Computed values

Q: What does LDA give for Ba2TaO4 (I4/mmm) (at 6 GPa)?
A: The electronic DOS in a window of about ±0.2 eV centered on the Fermi energy is 0.284 states/eV per atom.